DFT results

CsGaO2 [I-42d], face: (0 0 1) | r2SCAN+rVV10 | relative area of the {001} form in the equilibrium morphology: 6 %
ScRu2Si2 [I4/mmm], face: (0 0 1) | r2SCAN+rVV10 | relative area of the {001} form in the equilibrium morphology: 11 %
SrCaHo2Sb2Se2 [I4/mmm], face: (0 0 1) | r²SCAN | relative area of the {001} form in the equilibrium morphology: 40 %
CsRu2P2 [I4/mmm], face: (0 0 1) | r²SCAN | relative area of the {001} form in the equilibrium morphology: 55 %
Na2V2As2O [I4/mmm], face: (0 0 1) | r²SCAN | relative area of the {001} form in the equilibrium morphology: 60 %
Dy2CF2 [P-3m1], face: (0 0 1) | r²SCAN | relative area of the {001} form in the equilibrium morphology: 53 %
Na4RuH6 [P4/mnc], face: (0 0 1) | r2SCAN+rVV10 | relative area of the {001} form in the equilibrium morphology: 2 %
rutile CrO2 [P42/mnm], face: (0 0 1) | r²SCAN | relative area of the {001} form in the equilibrium morphology: 9 %
CdSiAs2 [P-4m2], face: (0 0 1) | r2SCAN+rVV10 | relative area of the {001} form in the equilibrium morphology: 3 %